PdPtBr$_4$ [R$\bar{3}$]
functional: HSE
computed least direct gap: 2.14 eV

Rb$_2$TiTeS$_2$ [C2/m]
functional: HSEsol
computed least direct gap: 1.61 eV
density: 3.54 g/cm³
energy above competing phases: 64 meV/atom

Lu3TaNb2O12 [P1], no spin
functional: r²SCAN+rVV10
computed least direct gap: 3.66 eV

Pr$_2$Mn$_2$O$_3$Se$_2$ [I4/mmm]
functional: r²SCAN
remark: 4f levels left out
computed least direct gap: 1.70 eV

KBrO3 [R3m]
functional: r²SCAN
computed least direct gap: 5.23 eV

CsCaCuC$_4$ [I$\bar{4}$m2]
functional: HSE
computed least direct gap: 3.78 eV

hexagonal Bi2Ge2Te5 [P-3m1]
functional: HSE
computed least direct gap: 1.10 eV

Li6Pb2O5 [C2/m]
functional: HSE
computed least direct gap: 3.88 eV

Li$_4$ZrTiN$_4$ [Cm]
functional: HSE
computed least direct gap: 2.72 eV
density: 3.95 g/cm³
energy above competing phases: 39 meV/atom

LiCuGe$_3$Te$_4$ [R3m]
functional: HSE
computed least direct gap: 1.07 eV

NiMnTcO$_4$ [Imma]
functional: r²SCAN+U
computed least direct gap: 1.40 eV

Li$_2$MgGeSe$_4$ [Pmn2$_1$]
functional: GGA-PBE
computed least direct gap: 1.73 eV